- wurtzite LiF (P6_3mc): r2SCAN, an upper bound energy gain from the polar distortion -7.4 meV/atom, polarisation switching energy barrier Eb 4.4 meV/atom
- SrBe(OH)4 (C2): r2SCAN+rVV10, an upper bound energy gain from the polar distortion 9.2 meV/atom, polarisation switching energy barrier Eb 376.9 meV/atom